| Formula | Space group | Theory | Result |
|---|---|---|---|
| cubic ordered Mg<sub>0.5</sub>Zn<sub>0.5</sub>In<sub>2</sub>O<sub>4</sub> | F-43m, No. 216 | mBJ | electron effective mass 0.34 m_0 |
| monoclinic HfSnS<sub>2</sub>Se<sub>2</sub> | C2, No. 5 | PW91 | hole effective mass m<sub>h</sub>* harmonically averaged over directions 0.823 m_0 |